Calculated properties

Crystal & Symmetry & Functional & ΔE$_{mix}$ vs. P-1 Sb$_{4}$Se$_{3}$Te$_{3}$ and P-1 Sb$_{4}$S$_{3}$Te$_{3}$ [meV atom⁻¹] \\
\hline
Sb$_{4}$Se$_{2}$STe$_{3}$ & #12 & PBE & -2.174 \\